Computed values

Boltzmann transport at a constant relaxation time (r2SCAN's bands fitted to HSE06's, with spin-orbit coupling) run on Lu3Au3Sb4 (space group No. 220), temperature: 300, bands: hse06, doping: 19 finished: Seebeck coefficient with 10¹⁹ electrons per cm³ at 300 K from the bands alone = -286 μV/K, conductivity mass with 10¹⁹ electrons per cm³ at 300 K = 0.26 mₑ, complexity factor with 10¹⁹ electrons per cm³ at 300 K = 6.5, peak power factor with electrons at 300 K for 10 fs = 14.8 μW/(cm K²), peak power factor with electrons at 300 K for 10 fs along the best axis = 14.8 μW/(cm K²), ratio of the best axis's peak power factor with electrons at 300 K to the worst axis's at that doping = 1.0
Boltzmann transport at a constant relaxation time (r2SCAN's bands fitted to HSE06's, with spin-orbit coupling) run on Mg2Ni3O8 (space group No. 186), temperature: 300, bands: hse06, doping: 19 finished: Seebeck coefficient with 10¹⁹ electrons per cm³ at 300 K from the bands alone = -412 μV/K, conductivity mass with 10¹⁹ electrons per cm³ at 300 K = 1.30 mₑ, complexity factor with 10¹⁹ electrons per cm³ at 300 K = 2.6, peak power factor with electrons at 300 K for 10 fs = 12.4 μW/(cm K²), peak power factor with electrons at 300 K for 10 fs along the best axis = 15.1 μW/(cm K²), ratio of the best axis's peak power factor with electrons at 300 K to the worst axis's at that doping = 2.8
Boltzmann transport at a constant relaxation time (r2SCAN's bands fitted to HSE06's, with spin-orbit coupling) run on Te8S (space group No. 5), temperature: 300, bands: hse06, doping: 19 finished: Seebeck coefficient with 10¹⁹ electrons per cm³ at 300 K from the bands alone = -155 μV/K, conductivity mass with 10¹⁹ electrons per cm³ at 300 K = 0.19 mₑ, complexity factor with 10¹⁹ electrons per cm³ at 300 K = 1.9, peak power factor with electrons at 300 K for 10 fs = 6.1 μW/(cm K²), peak power factor with electrons at 300 K for 10 fs along the best axis = 6.4 μW/(cm K²), ratio of the best axis's peak power factor with electrons at 300 K to the worst axis's at that doping = 1.0